First-principles data

crystal & system & functional & remark & Ga 1s BE shift (initial state only) vs. mean Ga BE of the defect-free film [eV] & defect-induced initial-state shift in the Ga 1s binding energy of the same atom [eV] \\
\hline
InGaZnO$_4$ (amorphous, low density, 4.75 g/cm³) & Ga atom (bonded to 4 O; 2.82 Å from the defect) at interstitial H (charge +1; as a hydroxyl; nearest metals In at 2.8 Å, In at 2.8 Å, Ga at 2.8 Å, In at 2.9 Å and Ga at 2.9 Å) & r²SCAN & not checked against measurements; a learned potential made the glass; without the cell's charged background, about 0.2 eV higher per unit of positive charge; with the core hole its sign may differ & -0.01 & 0.13 \\